{"compound": "freestanding anatase (I41/amd) TiO2 (001) slab with 6 cation layers", "system": "2×2 cell, with 2 × (O added as a peroxide) on each face per 57 Å² cell", "method": "r2SCAN on r2SCAN+rVV10 geometries", "remark": "not checked against measurements; these methods wrongly put other TiO2 phases below rutile", "energy relative to bulk rutile (P42/mnm) and isolated O2 at 0 K [meV per cation]": 321.1, "total energy of the uncleaved crystal relative to that of bulk rutile (space group P42/mnm) [meV per cation]": -42.5}